Simulation summary

The reaction CH3* + H* → CH4(g) (recombinative desorption) at two bonded surface atoms (Si-CH3 and Si-H) on otherwise H-terminated Si(110) (1.25 nm² cell) was studied in r2SCAN+rVV10 (remark: not checked against measurements), where its E_rxn to fully separated products equals 1.96 eV, its ΔE_rxn (adsorbed products, before desorption) equals 1.80 eV and its product desorption energy equals 0.16 eV.

a 3-atom Ta cluster on monolayer WS2 (lowest form found, unreacted with the surface) was studied in DFT (PBEsol) (remark: the same calculation in r2SCAN+rVV10 missed its lab check; a much lower form may have been missed; rests on an intact structure that is metastable against reacting with the surface), where its energy cost of splitting off one atom as an isolated adatom equals 5.18 eV.

Within rev-vdW-DF2//r2SCAN+rVV10, the reaction Mo(NtBu)2(NMe2)2 → Mo(NtBu)2(NMe2)* + NMe2* (Mo(NtBu)2(NMe2)2 = bis(tert-butylimido)bis(dimethylamido)molybdenum) at a full inhibitor layer of butylphosphonic acid (bound by BuPO3H2 → PC4H10O3* + ½ H2; 5.9 per nm²) on Mo(110) (clean surface) (1.54 nm² cell) (remark: not checked against measurements; a structure isn't fully relaxed; a surface atom is drawn up, over an unknown barrier; an inhibitor lifts off the surface, over an unknown barrier; from a constrained structure, not a true saddle; includes a rearrangement of the surface; its electronic state is in doubt; the inhibitors move aside, over an unknown barrier) is found to have a transition-state energy relative to the separated reactants of 4.17 eV, an activation energy Ea referenced to the adsorbed state of 4.69 eV and a change in transition-state energy due to the inhibitor (inhibited − uninhibited, most favorable site on each) of 8.19 eV.

Within HISS, the complex formed by H in an interstitial position and a Li substitutional on Ga (H_i–Li_Ga) in wurtzite GaN (net spin 2 μB at charge +1 and 1 μB at charge 0) is found to have a generalized coordinate change ΔQ, charge states +1/0 of 2.03 amu^½ Å and a max. atomic displacement, +1/0 of 0.15 Å.

Within RPBE//rev-vdW-DF2, the surface reaction Rh(cyclo[CCHCHCHCH])(ads) → Rh(ads) + cyclo[CCHCHCHCH](ads) on RhAl(110) (Al/Rh termination) (remark: the saddle has no imaginary mode on a rigid slab) is found to have a forward activation barrier from the adsorbed reactant of 0.72 eV.

gaseous Cu(N2) (name: (dinitrogen)copper) was studied in binary-encounter-Bethe (BEB) theory on Hartree-Fock orbitals with an ωB97M-V threshold (remark: not checked against measurements; Hartree-Fock's electronic state may differ from DFT's), where its total ionization cross section at an incident electron energy of 50 eV equals 5.73 Å², its total ionization cross section at an incident electron energy of 70 eV equals 6.18 Å², its total ionization cross section at an incident electron energy of 100 eV equals 6.24 Å², its total ionization cross section at an incident electron energy of 200 eV equals 5.53 Å², its total ionization cross section at an incident electron energy of 500 eV equals 3.74 Å² and its total ionization cross section at an incident electron energy of 1000 eV equals 2.45 Å².

The (375) face of CoSi2 (fluorite structure, unreconstructed, terrace ending in a whole Si-Co-Si layer, vicinal to (111), second lowest-energy edge termination in PBEsol at midway chemical potentials, whose least coordinated atom is Si with 5 neighbours, stoichiometric) was studied in r2SCAN+rVV10 on rescaled PBEsol geometries (remark: not checked against measurements), where its surface energy σ equals 2.32 J/m2.

An O atom (bonded to 3 Ga; 2.80 Å from the defect) at an O vacancy (charge 0; the missing O was bonded to 2 Ga and 2 Zn; nearest metals Zn at 1.6 Å, Ga at 1.6 Å, Zn at 2.2 Å, Ga at 2.3 Å and Ga at 3.2 Å) in gallium zinc oxide (amorphous, 5 Ga per 1 Zn) was studied in HSE06 on r2SCAN geometries (remark: such values missed their lab check; a learned potential made the glass), where its NQCC C_Q for ¹⁷O equals 6.32 MHz.

Within DFT (r2SCAN), an O atom (bonded to 1 In and 3 Zn; 3.58 Å from the defect) at an O vacancy (charge +2; the missing O was bonded to 2 In and 2 Zn; nearest metals In at 2.1 Å, Zn at 2.6 Å, Zn at 2.6 Å, In at 2.7 Å and Zn at 3.2 Å) in indium zinc oxide (amorphous, 1 In per 3 Zn) (remark: such values missed their lab check; a learned potential made the glass; includes a lasting rearrangement of the glass) is found to have a NQCC C_Q for ¹⁷O of 1.63 MHz and an asymmetry parameter of the nuclear quadrupole interaction of 0.31.

Within LC-ωPBE-D3(BJ)/SMD//B3LYP-D4, the cleavage of the Ta–O bond by HF in water for the TaO(OH)2-OTaO(OH)2 cluster model of Ta2O5 (3 further explicit waters, etchant at 1 mol/L, a path on which the metal first binds the new group) (remark: this method missed its lab check; includes the metal's uptake of water; the metal may hold too few waters; forms with a further bridge, which can be much lower, were left out) is found to have a G_rel of the reactant complex (RC) at 25 °C, with the infinitely separated reactants set to zero of -43.5 kJ/mol, a G(TS1) − G(separated reactants) for Ta–F formation at 25 °C of -21.7 kJ/mol, a Gibbs free energy at 25 °C of intermediate Int1 (after the metal binds a new ligand other than water, before bond cleavage) referenced to the infinitely separated reactants of -132.9 kJ/mol, a ΔG(separated reactants → TS2) at 25 °C with 2 H transfers in TS2 of -58.4 kJ/mol, a relative Gibbs energy ΔG of INT2 (bond uncleaved, incoming non-water group bound to the metal, 25 °C, separated reactants as zero) of -103.3 kJ/mol and a free energy of the third transition state (Ta-O bond breaking) with respect to the isolated reactants at 25 °C of -34.8 kJ/mol.

Within ωB97M-V/C-PCM//B3LYP-D4 with no outer waters and a literature proton hydration energy, the aqueous equilibrium [Zn(C2H3N3)(H2O)5]²⁺ ⇌ [Zn(C2H2N3)(H2O)5]⁺ + H⁺ (ligand, in any protonation state: 1,2,4-triazole) (remark: the same calculation in ωB97M-V/SMD missed its lab check) is found to have a −log Ka at 25 °C of 5.1.

Within ωB97M(2) with measured sublimation enthalpies, the reaction 3 Al(CH3)3(g) + 1/2 [RhCl3]2(g) + 3/2 H2(g) → Rh(s) + 3 Al(CH3)2Cl(g) + 3 CH4(g) (remark: the same calculation in ωB97M-V missed its lab check) is found to have an enthalpy change of the reaction at 298 K of -7.68 eV.

the unimolecular decomposition of the free SiHF2Cl cation to H + SiF2Cl⁺ was studied in ωB97M-V//ωB97X-D3(BJ) (remark: not checked against measurements), where its reaction energy for dissociation at 0 K equals 0.45 eV.

The reaction [C2H3O2]* + Ru(EtCp)2 → EtCp* + [C2H3O2]Ru(EtCp) (Ru(EtCp)2 = bis(ethylcyclopentadienyl)ruthenium) at a full inhibitor layer of acetic acid (bound by AcOH + OH* → C2H3O2* + H2O; 0.7 per nm²) on SiOCH, modeled as methylated amorphous SiO2 with 2.8 Si-CH3 and 1.4 OH per nm² (1.45 nm² cell) was studied in ωB97M-V//r2SCAN+rVV10 (remark: not checked against measurements; a higher saddle may lie on the way; from a constrained structure, not a true saddle; one patch of a glass that a learned potential made; the slab may have a lower form), where its transition-state energy relative to the separated reactants equals 2.54 eV and its activation energy Ea referenced to the adsorbed state equals 3.33 eV.

Ge3Zr5 (P63/mcm) (r2SCAN structure) was studied in hybrid DFT (HSE06), where its specific Sharvin conductance, (0001) plane equals 0.329 ×10¹⁵ S/m², its specific Sharvin conductance, (10-10) plane equals 0.231 ×10¹⁵ S/m², its specific Sharvin conductance, (11-20) plane equals 0.236 ×10¹⁵ S/m² and its specific Sharvin conductance, (10-11) plane equals 0.310 ×10¹⁵ S/m².

Co at the Σ5 (210)[001] symmetric tilt grain boundary in bcc Nb (one solute atom per 0.98 nm²) was studied in RPBE (remark: only its sign in r2SCAN was checked against measurements; the two sides sheared, so it depends on the coverage), where its Rice-Wang strengthening energy per solute atom (positive = strengthening, negative = embrittling), solute in its most stable site on either fracture surface equals 0.60 eV.